First-principles data

crystal, space group, case, method, remark, result
cubic scandium(III) oxide, -, "nitrogen atom occupying an oxygen lattice site neighboring a nitrogen atom occupying an oxygen lattice site, charge +3, C1 symmetry", r²SCAN, -, bond length N-N (at the defect) 1.176 Å; net spin moment 1 μB
wurtzite gallium(III) nitride, P6₃mc, "aluminum atom occupying a gallium lattice site neighboring a nitrogen interstitial, charge 0, C1 symmetry", PBEsol at r2SCAN's lattice, -, bond length N-N (at the defect) 1.364 Å; mean distance from Al to 4 N neighbours (for the defect's Al) 1.890 Å
clean Pt(111) surface, -, "N atom (in N2; bonded to N, and to Pt of the surface) of reacted N2O (split into N2 (on Pt) and O (on Pt)), coverage 0.94 per nm²", r2SCAN+rVV10, other products may be lower, bond length N-N 1.10 Å; bond length N-Pt (to the surface) 1.96 Å; height above the adsorbate-free surface's top heavy atom 2.1 Å
wurtzite aluminium nitride, P6₃mc, "yttrium atom occupying an aluminum lattice site neighboring a nitrogen interstitial, charge +3, C1 symmetry", HSE06 at r2SCAN's lattice, the structure may be metastable in r2SCAN, bond length N-N (the shortest at the defect) 1.242 Å
rhombohedral lanthanum aluminum oxide, -, "nitrogen atom occupying an oxygen lattice site neighboring a nitrogen atom occupying an oxygen lattice site, charge 0, C1 symmetry", PBEsol at r2SCAN's lattice, -, bond length N-N (at the defect) 1.611 Å
hydroxyl-terminated α-Al₂O₃(0001) at a bridging OH coverage of 15.3 nm⁻², -, "N atom (in a molecule with no bond to the surface; bonded to N and C) of intact adsorbed benzotriazole, coverage 0.73 per nm²", r2SCAN+rVV10, -, bond length N-N 1.29 Å; bond length N-C 1.37 Å; height above the adsorbate-free surface's top heavy atom 2.9 Å